First-principles data

- the gas-phase ligand exchange Ti(N(CH3)2)3Cp + Si2H6 → TiH(N(CH3)2)2Cp + CH3N(CH3)SiH2SiH3: ωB97X-D3(BJ) Ti-H distance (new bond in the first product) 1.71 Å, Ti-H Mayer bond order (new bond in the first product) 0.92, Hirshfeld charge on the Ti in the first product 0.36 e, Si-N distance (new bond in the second product) 1.72 Å, Si-N Mayer bond order (new bond in the second product) 1.12, Hirshfeld charge on the Si at the reaction site in the second product 0.26 e
- the gas-phase ligand exchange TiCpCl3 + AlH3 → TiHCl3 + AlH2Cp: ωB97X-D3(BJ) Ti-H distance (new bond in the first product) 1.65 Å, Ti-H Mayer bond order (new bond in the first product) 0.97, Hirshfeld charge on the Ti in the first product 0.44 e, Al-C distance (new bond in the second product) 2.23 Å, Al-C Mayer bond order (new bond in the second product) 1.88, Hirshfeld charge on the Al in the second product 0.40 e